DFT results

| compound | system | theory | remark | result |
|---|---|---|---|---|
| the reaction RuOF4* → RuF4* + O* on Ru(0001) precovered with 9.8 O per nm² | 1.02 nm² cell | optB88-vdW//rev-vdW-DF2 | the same calculation in rev-vdW-DF2 missed its lab check on clean surfaces' barriers | energy of the transition state relative to the gas-phase reactant -1.49 eV; energy of the transition state less that on the clean surface, both relative to the gas 3.15 eV |
| the reaction HCOOH* → CHOH* + O* on Mo(321) precovered with 3.0 (CH3)3CN per nm² | 1.67 nm² cell | RPBE//rev-vdW-DF2 | the layer has a lower arrangement that the search missed; counts from the reactant's rearranged layer; the search may have missed a lower arrangement of the layer; any barrier to entering the layer is left out | energy of the transition state relative to the gas-phase reactant 0.77 eV |
| reaction Ir(cod)(Cp)* → Ir(Cp)* + cod* on Ir(211) | cod: 1,5-cyclooctadiene | optB88-vdW//rev-vdW-DF2 | the same calculation in rev-vdW-DF2 missed its lab check; the barrier may be far too high, as the path may not begin at the reactant's lowest pose; only an estimate, as no saddle converged | energy of the transition state relative to the gas-phase reactant 0.75 eV |
| H abstraction step Rh(N,N′-dimethylacetamidinate)(CO)<sub>2</sub>* → Rh(CH<sub>3</sub>NC(CH<sub>3</sub>)NCH<sub>2</sub>)(CO)<sub>2</sub>* + H* on rhodium(111) at an O precoverage of 10.2 nm⁻² | 1.57 nm² cell, Me-amd: N,N'-dimethylacetamidinate | optB88-vdW//rev-vdW-DF2 | the same calculation in rev-vdW-DF2 missed its lab check on clean surfaces' barriers; any barrier to entering the layer is left out | energy of the transition state relative to the gas-phase reactant -1.22 eV |
| dissociation of WO<sub>2</sub>Cl<sub>2</sub>* into WO<sub>2</sub>Cl* and Cl* on the Si-terminated (112) surface of tetragonal WSi<sub>2</sub> precovered with 8.0 Cl atoms/nm² | cell cross-section 1.24 nm^2 | r2SCAN+rVV10//rev-vdW-DF2 | the same calculation in rev-vdW-DF2 missed its lab check on clean surfaces' barriers; the layer has a lower arrangement that the search missed; the saddle has no imaginary mode on a rigid slab; the surface itself rearranges; the layer rearranges into a higher form than its reference, and a lower one may exist; may include a further rebuilding of the surface | energy of the transition state relative to the gas-phase reactant -0.97 eV; energy of the transition state less that on the clean surface, both relative to the gas 1.57 eV |
| reaction Ni(EtCp)2* → Ni(cyclo[C(CHCH3)CHCHCHCH])(EtCp)* + H* on Ni/Si-terminated NiSi(111) precovered with 5.2 Cl per nm² | cell cross-section 1.54 nm^2 | rev-vdW-DF2 | this method missed its lab check on clean surfaces' barriers; the layer rearranges into a higher form than its reference, and a lower one may exist; the search may have missed a lower arrangement of the layer; any barrier to entering the layer is left out | energy of the transition state relative to the gas-phase reactant -0.58 eV |